Q: What does r2SCAN give for palladium (Pd) (remark: doubtful)?
A: The DOS near E_F (about ±0.4 eV) is 1.536 states/eV per atom.

Q: What does RPBE give for SrCuP [P6_3/mmc, No. 194]?
A: The DOS near E_F (about ±0.4 eV) is 0.141 states/eV per atom.

Task: estimate the PBEsol result for neutral V_Ti (next to 2 C and 4 N) in Ti4CN3 [Pm-3m, No. 221] (32-atom supercell).
Answer: DOS near E_F (about ±0.4 eV) 0.321 states/eV per atom

Q: What does LAK give for MnFePdNi5 [Amm2, No. 38]?
A: The DOS near E_F (about ±0.4 eV) is 0.417 states/eV per atom, the near-E_F spin polarization is -41.08 % and the maximum site-projected spin moment is 3.777 μ_B.

Q: What does PBE give for Ta4Co2N [Fd-3m, No. 227]?
A: The DOS near E_F (about ±0.4 eV) is 0.926 states/eV per atom, the near-E_F spin polarization is -13.49 % and the maximum site-projected spin moment is 0.832 μ_B.

Q: What does r2SCAN give for Hf_Ca in B2 CaTl (with 6.25% hafnium)?
A: The DOS near E_F (about ±0.4 eV) is 0.484 states/eV per atom.

Q: What does PBE+D3(BJ) give for a neutral S vacancy (next to 2 Ge and 1 Sn) in SnSiGe2S4Se4 [Pm] (24-atom cell) (remark: doubtful)?
A: The DOS near E_F (about ±0.4 eV) is 0.156 states/eV per atom.

Q: What does r2SCAN give for CoRuSi4 [Pmmn]?
A: The DOS near E_F (about ±0.4 eV) is 0.254 states/eV per atom.

Task: estimate the LDA result for neutral Ge_Sn (next to 2 Ge and 2 Sn) in GeSn3 [P2/m, No. 10] (32-atom supercell).
Answer: DOS near E_F (about ±0.4 eV) 0.138 states/eV per atom

Q: What does optB88-vdW give for Mg_Li in InLiO [P4/mmm, No. 123] (with 12.5% magnesium and -1.5% equibiaxial strain parallel to (001) in the ordered crystal's frame)?
A: The DOS near E_F (about ±0.4 eV) is 0.140 states/eV per atom.

Q: What does LDA give for HfZrN2 [P4/mmm, No. 123]?
A: The DOS near E_F (about ±0.4 eV) is 0.312 states/eV per atom.

Q: What does PBE give for Si_C (site 2 of 2) in Ta3CN2 [Imm2, No. 44] (with 25% silicon)?
A: The DOS near E_F (about ±0.4 eV) is 0.412 states/eV per atom.

Task: estimate the r2SCAN result for a neutral Al-on-Si antisite in SiAl7 [P4/mmm] (32-atom cell).
Answer: DOS near E_F (about ±0.4 eV) 0.361 states/eV per atom

Q: What does r2SCAN give for Al_Sn in A15 triniobium tin (1 of 8 replaced)?
A: The DOS near E_F (about ±0.4 eV) is 1.111 states/eV per atom.

Q: What does r2SCAN give for neutral V_Mg in hcp magnesium (36-atom supercell)?
A: The DOS near E_F (about ±0.4 eV) is 0.370 states/eV per atom.

Task: estimate the PBEsol result for neutral In_La in L21 LaCu2In (32-atom supercell).
Answer: DOS near E_F (about ±0.4 eV) 0.450 states/eV per atom